First-principles data

Q: What does r2SCAN+rVV10 give for a 3-atom Ru cluster on bare ZrN(100) (lowest form found, unreacted with the surface) (remark: this method missed its lab check; the program warned about an electronic state)?
A: The energy cost of splitting off one atom as an isolated adatom is 0.76 eV.

Task: estimate the PBEsol ΔSCF on r2SCAN+rVV10 geometries result for a surface Hf atom (bonded to 7 O; 2.6 Å below the adsorbate-free surface's top heavy atom) beside intact adsorbed Sn(NMe2)4 on a-HfO$_{2}$ functionalized with OH at 6.7 groups/nm² (areal coverage of 0.84 per square nanometer) (remark: its lab check passed, but had no case like this; one small patch, and a learned potential made the glass; at best metastable, as a reacted form is lower; a bond of the surface opens; less sure for a transition metal in a compound).
Answer: ΔE$_{B}$(Hf 4f7/2) relative to the substrate line 0.50 eV

Task: estimate the DFT (r2SCAN) result for C incorporated on the O sublattice adjacent to Al incorporated on the Hf sublattice in ordered Hf$_{0.5}$Zr$_{0.5}$O$_{2}$ (Pc, #7) (ordered alloy, lowest-energy configuration for each charge state) (remark: the pair may not be bound; not checked against measurements).
Answer: lowest eigenvalue of the elastic dipole tensor in charge state -3, with the Fermi level at the VBM (positive for lattice expansion) 2.4 eV, intermediate principal value of the elastic dipole tensor (positive = expansive) for charge state -3, Fermi level at the VBM 10.6 eV and highest principal component of the elastic dipole tensor, P$_{max}$ (charge state -3, Fermi level at the valence band maximum, positive for expansion of the host) 19.0 eV

Task: estimate the DFT-PBEsol result for randomly distributed Ti_Al substitutional defects in Al$_{3}$Ti (I4/mmm, #139) (tetragonal D022, Al-site defect fraction 4%, equivalent to 3.1 in every 100 lattice sites).
Answer: root-mean-square displacement of atoms from their ideal lattice positions 0.03 Å and largest principal strain against the perfect crystal at equal volume (in any cell, uncertain by up to 2 points) 0.5 %

Q: What does LAK on r2SCAN geometries give for a Ga atom (with a share of the trapped electrons; neighbours O at 1.87, 1.91 and 1.92 Å; nearest metal In at 2.66 Å; 1.61 Å from the defect) at an O vacancy (charge 0; the missing O was bonded to 3 In and 1 Ga; nearest metals Ga at 1.6 Å, In at 1.8 Å, In at 2.4 Å, In at 2.7 Å and In at 3.4 Å) in a-InGaZnO (In:Ga:Zn = 3:1:1) (remark: such values missed their lab check; a learned potential made the glass)?
A: The ⁷¹Ga quadrupole coupling constant (C_Q) is -18.6 MHz and the asymmetry parameter of the nuclear quadrupole interaction is 0.67.

Task: estimate the detailed balance with unit sticking on rev-vdW-DF2 result for Al(acac)(CH3)2 adsorbed on Ru(10-15) (acac: acetylacetonate) (remark: this method missed its lab check on binding energies; some starts fell apart, so it may be short-lived).
Answer: desorption rate constant at 200 °C, log10(k/s⁻¹) -10.7, desorption rate constant at 300 °C, log10(k/s⁻¹) -5.2 and desorption rate constant at 400 °C, log10(k/s⁻¹) -1.5

Q: What does DFT (r2SCAN) give for interstitial H in amorphous In-Ga oxide (In:Ga = 1:1) (180-atom sample no. 5) (remark: a learned potential made the glass; not checked against measurements)?
A: The ⟨E⟩ over all O sites minus E of the most stable configuration found, charge state +1 is 0.87 eV and the σ(E) across all O sites at charge +1 is 0.40 eV.

Q: What does PBEsol ΔSCF on r2SCAN geometries give for interstitial Ir in alpha-Al2O3 (R-3c) (charge -1, atom: Ir with 3 O at 1.99 to 2.41 Å and 3 Al at 2.20 to 2.29 Å, part of the defect) (remark: such values missed their lab check, which had only other elements; the frozen core may make Ir's shifts too large)?
A: The Ir 4f binding energy minus that of iridium substituting for aluminum in charge state 0 is -3.56 eV.